The N–vacancy complex in osmium (Os) (space group P63/mmc) was studied in r2SCAN+rVV10 on rescaled r2SCAN geometries (remark: not checked against measurements), where its common logarithm of the vacancy content per matrix atom that puts half of the N in N–vacancy complexes at 100 °C equals -31.7, its common logarithm of the vacancy content per matrix atom that puts half of the N in N–vacancy complexes at 400 °C equals -17.8 and its common logarithm of the vacancy content per matrix atom that puts half of the N in N–vacancy complexes at 800 °C equals -11.3.
N bound to the W vacancy in tungsten semicarbide (W2C) (space group P-31m) was studied in RPBE on rescaled r2SCAN geometries (remark: not checked against measurements; the lowest interstitial has a host atom off its site, which may take a high barrier to reach; in the undisturbed crystal it would dissolve less, bind to vacancies more strongly and perhaps move faster), where its common logarithm of the vacancy content per matrix atom that puts half of the N in N–vacancy complexes at 100 °C equals -13.5, its common logarithm of the vacancy content per matrix atom that puts half of the N in N–vacancy complexes at 400 °C equals -7.5 and its common logarithm of the vacancy content per matrix atom that puts half of the N in N–vacancy complexes at 800 °C equals -4.7.
N bound to the C vacancy in titanium monocarbide (TiC) (space group Fm-3m) was studied in r2SCAN meta-GGA (remark: not checked against measurements; the lowest interstitial has a host atom off its site, which may take a high barrier to reach; in the undisturbed crystal it would dissolve less, bind to vacancies much more strongly and perhaps move faster), where its common logarithm of the vacancy content per matrix atom that puts half of the N in N–vacancy complexes at 100 °C equals -55.8, its common logarithm of the vacancy content per matrix atom that puts half of the N in N–vacancy complexes at 400 °C equals -30.4 and its common logarithm of the vacancy content per matrix atom that puts half of the N in N–vacancy complexes at 800 °C equals -18.7.
N bound to the P vacancy in molybdenum phosphide (MoP) (space group P-6m2) was studied in RPBE on rescaled r2SCAN geometries (remark: not checked against measurements), where its common logarithm of the vacancy content per matrix atom that puts half of the N in N–vacancy complexes at 100 °C equals -45.1, its common logarithm of the vacancy content per matrix atom that puts half of the N in N–vacancy complexes at 400 °C equals -25.4 and its common logarithm of the vacancy content per matrix atom that puts half of the N in N–vacancy complexes at 800 °C equals -16.3.
N bound to the Al vacancy in vanadium aluminum carbide (V2AlC) (space group P63/mmc) was studied in PBEsol on rescaled r2SCAN geometries (remark: not checked against measurements), where its common logarithm of the vacancy content per matrix atom that puts half of the N in N–vacancy complexes at 100 °C equals -5.3, its common logarithm of the vacancy content per matrix atom that puts half of the N in N–vacancy complexes at 400 °C equals -3.5 and its common logarithm of the vacancy content per matrix atom that puts half of the N in N–vacancy complexes at 800 °C equals -2.7.